Crystal, Symmetry, Case, Method, Calculated band gap [eV], observed
intermetallic Li4NiHg2Sn, #160, "ε_[0001] = +0.8%, uniaxial", DFT-PBEsol, 0.00, -
InAl3P2As2, Pmm2, -, HSE06@PBE, 1.78, -
ordered Sn0.25Si0.25Ge0.5, #6, "ε_[001] = -2%, uniaxial", DFT-PBEsol, 0.00, -
ordered Sc0.75In0.25N, #12, "C2/m site ordering, fraction of unlike pairs = 42%", DFT-HSE06, 2.09, -
Pd2B (palladium boride), #140, -, DFT-r2SCAN, 0.00, -
NiIn3, P4/mmm, -, DFT-PBE, 0.00, -
AlGaN2, P3m1, "-3% biaxial strain in the (11-20) plane, other dimensions held", r2SCAN+rVV10, 3.80, -
InGaSc2N4 (indium gallium scandium nitride), #111, with the lattice vectors of InGaAl2N4, HSEsol, 3.19, -
Pb2HfTiO6 (lead hafnium titanium oxide), #225, "ε_[110] = +2.4%, uniaxial", HSE03, 3.23, -
ZrSiTe, #129, "ε_[110] = -3%, uniaxial", DFT-HSE06, 0.00, -
CdZrO3, R3c, -3% uniaxial strain along [1-100], HSE06@PBE, 4.19, -
Ta2O5 (tantalum oxide), #65, at 7.5 gigapascals, HSE06@PBE, 4.03, Ta2O5 (phase not stated) at ambient pressure: band gap = 4.0 eV